{"compound": "LaNiCuGa", "space_group": "R3m", "method": "OFR2", "density of states within about 0.4 eV of the Fermi level [states/eV per atom]": 0.718}
{"compound": "HfTi2SiO8", "space_group": "Cmm2", "system": "neutral O vacancy (next to 1 Hf and 2 Ti), 48-atom cell", "method": "DFT-HSE06", "calculated widest gap near the Fermi level [eV]": 1.788, "calculated gap between filled and empty levels [eV]": 1.601, "net spin moment of the cell [μB]": 2, "largest spin moment on one atom [μB]": 0.695}
{"compound": "In2GaV3C3Ge3", "system": "sheet", "method": "MS2", "density of states within about 0.4 eV of the Fermi level [states/eV per atom]": 0.490}
{"compound": "Ta₂Fe₃Co", "system": "thin (10-10)-oriented layer, thickness ≈ 12 Å, indices referred to the ordered cell, Mo substituted for the outermost Fe", "method": "DFT-HSE06", "remark": "doubtful", "work function [eV]": 4.23}
{"compound": "Ti₆Ni₃AgAl₂", "space_group": "I4mm", "method": "DFT-HSE06", "remark": "doubtful: it includes the strain energy of another functional's geometry", "energy of mixing from Ti3Ni2Al and Ti3Ag2Al in the P4/mmm structure [meV/atom]": 65.94}
{"compound": "Ti6ZnBi", "space_group": "P-6m2", "system": "neutral Ti vacancy (site 1 of 2), 24-atom cell, from the pure elements", "method": "rSCAN", "remark": "doubtful: it includes the strain energy of another functional's geometry", "defect formation energy [eV]": 1.35}
{"compound": "Ta₂VNi₆Zn₃", "space_group": "Cmmm", "method": "DFT-r2SCAN", "calculated band gap [eV]": 0.00}
{"compound": "Ga₂AlP₂As", "space_group": "P3m1", "system": "neutral Al vacancy defect (next to 1 As and 3 P), calculated in a cell of 36 atoms", "method": "DD-r2SCANH", "remark": "doubtful: the moment doesn't fit the electron count, so bands are partly filled on this k-mesh", "calculated widest gap near the Fermi level [eV]": 1.022, "calculated gap between filled and empty levels [eV]": 0.000, "net spin moment of the cell [μB]": 2, "largest spin moment on one atom [μB]": 0.276}
{"compound": "AuCu₂Sn₃(11-20) surface", "space_group": "R-3", "system": "d_slab = 7.3 Å", "method": "HSEsol", "work function [eV]": 4.31}
{"compound": "Hf₂Zr₃Rh₃", "space_group": "Immm", "method": "DFT-PBEsol", "density of states within about 0.2 eV of the Fermi level [states/eV per atom]": 0.920}
{"compound": "D022 NbPd₃", "system": "In incorporated on the Nb sublattice, on 1 of 9 sublattice sites", "method": "DFT-r2SCAN", "substitution energy [eV]": -0.19}
{"compound": "Ca2YAu3", "space_group": "Cmmm", "system": "(010) surface, 15.2 Å film", "method": "DFT-r2SCAN", "calculated band gap [eV]": 0.00}
{"compound": "FrNa2SbS4", "space_group": "I-42m", "method": "PET-MAD-S 1.6 (machine-learned potential)", "elastic constant C44 [GPa]": 6.20, "Poisson's ratio (Hill average)": 0.331, "longitudinal speed of sound in a polycrystal [km/s]": 3.149, "transverse speed of sound in a polycrystal [km/s]": 1.582, "elastic Debye temperature [K]": 167.9}
{"compound": "Cd4MnSe4Te", "space_group": "I-4", "method": "HLE16", "calculated widest gap near the Fermi level [eV]": 1.806, "calculated gap between filled and empty levels [eV]": 1.806}
{"compound": "C14 NbCo₂", "system": "Fe incorporated on the Co sublattice (site 1 of 2), on 1 of 24 sublattice sites", "method": "DFT-r2SCAN", "density of states within about 0.4 eV of the Fermi level [states/eV per atom]": 1.141, "spin polarisation near the Fermi level [%]": -19.71, "net spin moment of the cell [μB]": 46.7, "largest spin moment on one atom [μB]": 2.813}
{"compound": "ZrWSi(001) surface", "space_group": "Pnma", "system": "d_slab = 8.2 Å", "method": "DFT-PBEsol", "work function [eV]": 4.21}
{"compound": "YNi₂Al₂(100) surface", "space_group": "I4/mmm", "system": "d_slab = 5.9 Å", "method": "HSE12s+SOC", "calculated band gap [eV]": 0.00}
{"compound": "NaMg₁₅C₂₄", "space_group": "Cm", "method": "SCAN", "remark": "doubtful: the moment doesn't fit the electron count, so bands are partly filled on this k-mesh", "largest spin moment on one atom [μB]": 0.081}
{"compound": "K₄PtP₂", "space_group": "R-3m", "system": "Ba incorporated on the K sublattice (6-fold site), on 1 of 16 sublattice sites", "method": "DFT-r2SCAN", "substitution energy [eV]": -1.33}
{"compound": "Ag₂HgGeS₂Se₂(110) surface", "space_group": "Fmm2", "system": "d_slab = 14.4 Å", "method": "optPBE-vdW", "calculated smallest direct gap [eV]": 0.606}
{"compound": "In₂AlNAs₂(100) surface", "space_group": "I-4m2", "system": "d_slab = 4.0 Å", "method": "optPBE-vdW", "remark": "doubtful: it includes the strain energy of another functional's geometry", "surface energy [J/m²]": 0.59}
{"compound": "GaAl3As2Sb2", "space_group": "P3m1", "method": "PET-OMAD-S (machine-learned potential)", "volume [Å³ per atom]": 25.9}
{"compound": "LuHOSe(010) surface", "space_group": "P2₁/m", "system": "d_slab = 5.8 Å", "method": "MACE-MPA-0+D3(BJ) (machine-learned potential)", "surface energy [J/m²]": 0.95}
{"compound": "MnAg₃Se₄", "space_group": "I-42m", "system": "Re incorporated on the Mn sublattice, on 1 of 4 sublattice sites", "method": "DFT-r2SCAN", "density of states within about 0.4 eV of the Fermi level [states/eV per atom]": 0.452, "spin polarisation near the Fermi level [%]": 45.74, "net spin moment of the cell [μB]": 8.129, "largest spin moment on one atom [μB]": 3.748}